Computed values

rhombohedral lanthanum aluminium oxide, nearest-neighbor V_O–Sr_La pair, charge +1, atom: Sr with 11 O at 2.58 to 2.79 Å and 3 Al at 3.20 to 3.26 Å, part of the defect / HSE06 ΔSCF on r2SCAN geometries (remark: such values missed their lab check, which had only other elements) / Sr 3d XPS chemical shift vs. Sr on the La site (q = -1): 0.41 eV
m-hafnium(IV) oxide, nearest-neighbor Zr_Hf–Sr_Hf pair, charge -2, atom: Sr with 7 O at 2.27 to 2.46 Å, part of the defect / PBEsol ΔSCF on r2SCAN geometries (remark: such values missed their lab check, which had only other elements) / Sr 3d XPS chemical shift vs. Sr on the Hf site (q = -2): 0.03 eV
tetragonal strontium titanium trioxide, nearest-neighbor Mg_Ti–F_O pair, charge -1, on the O site with 2 Ti at 1.96 Å and 4 Sr at 2.76 Å, atom: Sr with 1 F at 2.60 Å and 11 O at 2.66 to 2.87 Å, 2.6 Å from the defect / PBEsol ΔSCF on r2SCAN geometries (remark: such values missed their lab check, which had only other elements) / Sr 3d BE shift vs. pristine crystal: 0.18 eV